DFT results

[r²SCAN+rVV10 with HSE06 band edges] ScSb (100) (Fm-3m)/AgCoO2 (10-10) (P6_3/mmc) interface (remark: this method failed a lab check: a barrier's change between two metals on one substrate): Schottky barrier to the conduction band = 1.07 eV, Schottky barrier to the valence band = 1.72 eV
[r²SCAN+rVV10 with HSE06 band edges] GaSb (110) (F-43m)/GaN (110) (F-43m) stack: VBO (film − the substrate) = 2.15 eV, CBO (film − the substrate) = -0.237 eV
[r²SCAN+rVV10 with HSE06 band edges] PtSi (100) (Pnma)/ZnRh2O4 (111) (Fd-3m) interface (remark: this method failed a lab check: a barrier's change between two metals on one substrate): Schottky barrier to the conduction band = 1.12 eV, Schottky barrier to the valence band = 1.81 eV
[r²SCAN+rVV10] BaTe (100) (Fm-3m)/Si (100) (Fd-3m) junction, coincidence cell 3: shortest nearest-neighbour distance across the interface = 2.64 Å, interfacial dipole energy = -1.61 eV
[r²SCAN] amorphous In0.5Y0.5O0.91N0.39 in contact with 4H-SiC (remark: a learned potential made the glass): mass density of the insulator = 5.66 g cm⁻³, ε_∞ of the gate dielectric = 4.91
[r²SCAN+rVV10 with HSE06 band edges] I4/mcm TlInTe2(110) on P21/c HfO2(11-1): VBO (film − the substrate) = 3.08 eV, CBO (film − the substrate) = -1.67 eV
[r²SCAN] tetragonal NdAu2Al2 (space group P4/nmm, No. 129): bulk elastic modulus = 109 GPa
[r²SCAN+rVV10] P6222 NbSi2(0001) on P63/mmc CuS(0001): interface separation energy = 2.01 J/m², shortest nearest-neighbour distance across the interface = 2.29 Å